rev-vdW-DF2 gives the reaction Mo(NH3)I* → Mo(NH3)* + I* on Mo/N-terminated β-Mo2N(001) a breaking Mo-I bond distance at the TS of 3.19 Å, an imaginary frequency of the transition state (magnitude, rigid slab) of 26 cm⁻¹, a net Bader charge on the adsorbate in the activated complex of -0.13 e and a zero-point energy contribution to the forward activation barrier of 0.00 eV.
rev-vdW-DF2 predicts that the reaction MoI4* + Si* → MoI3* + SiI* on Si-terminated Mo5Si3(110) has a breaking Mo-I bond distance at the TS of 3.89 Å, a TS I···Si distance (bond formation) of 2.73 Å, an imaginary frequency of the transition state (magnitude, rigid slab) of 58 cm⁻¹, a net Bader charge on the adsorbate in the activated complex of -0.53 e and a zero-point energy contribution to the forward activation barrier of -0.01 eV.
rev-vdW-DF2 gives the reaction MoI2* → MoI* + I* on Mo(110) precovered with 10.7 N per nm² (1.12 nm² cell) (remark: the layer has a lower arrangement that the search missed; the barrier may be too high, as the path starts above the reactants' lowest state; the layer rearranges into a higher form than its reference, and a lower one may exist) a breaking Mo-I bond distance at the TS of 3.89 Å, an imaginary frequency of the transition state (magnitude, rigid slab) of 23 cm⁻¹, a net Bader charge on the adsorbate in the activated complex of 0.58 e and a zero-point energy contribution to the forward activation barrier of -0.01 eV.
rev-vdW-DF2 gives MoO2I* → MoO2* + I* on the Si-terminated Mo3Si(110) surface (remark: the saddle is mainly another motion than the bond's breaking) a breaking Mo-I bond distance at the TS of 3.05 Å, an imaginary frequency of the transition state (magnitude, rigid slab) of 79 cm⁻¹, a net Bader charge on the adsorbate in the activated complex of -1.87 e and a zero-point energy contribution to the forward activation barrier of -0.02 eV.
rev-vdW-DF2 gives MoI* dissociation to Mo* and I* on the Si-terminated (112) surface of tetragonal MoSi2 a breaking Mo-I bond distance at the TS of 3.88 Å, an imaginary frequency of the transition state (magnitude, rigid slab) of 19 cm⁻¹, a net Bader charge on the adsorbate in the activated complex of -0.31 e and a zero-point energy contribution to the forward activation barrier of -0.01 eV.